First-principles data

Ge1 Nb1 Pt1 [#62], (0 1 0) surface, 7.9 Å thick / DFT (r2SCAN) / E_surf 2.02 J/m²
Mg4 Pt5 Ti1 [#123], (1 1 0) surface, 4.1 Å thick / DFT-PBEsol / E_surf 1.62 J/m²
Pb3 S2 Se1 [#11], (0 1 0) surface, 8.4 Å thick / MS2 (remark: doubtful: it includes the strain energy of another functional's geometry) / E_surf 0.32 J/m²
ordered Ba₀.₅Ca₀.₅Au [#225], (1 1 0) surface, 5.3 Å thick / PET-MAD-S 1.6 (machine-learned potential) / E_surf 0.43 J/m²
PdNi7 [R-3m], (11-20) surface, 6.3 Å film / DFT (r2SCAN) / E_surf 2.22 J/m²
Ge1 Ni3 [#139], (1 0 0) surface, 5.4 Å thick / DFT-PBEsol / E_surf 2.14 J/m²
As1 In1 Se1 Zn1 [#160], (112̄0) surface, 8.3 Å thick / DFT-PBEsol / E_surf 0.43 J/m²
epsilon-Au₃In, (0 0 1) surface, 5.1 Å thick / hybrid DFT (HSE06) (remark: doubtful: it includes the strain energy of another functional's geometry) / E_surf 0.52 J/m²